DFT results

| formula | system | method | remark | energy (enthalpy) relative to Ab Bc stacking [meV per unit cell] | vertical distance between the nearest atomic planes of adjacent layers [Å] |
|---|---|---|---|---|---|
| parallel bilayer of BN midway between Ab Bc and Ab Ca stacking | 8 GPa pressure applied perpendicular to the layers, first letter is the lowest site, anion sites in capitals | LDA | not checked against measurements | 14.93 | 2.873 |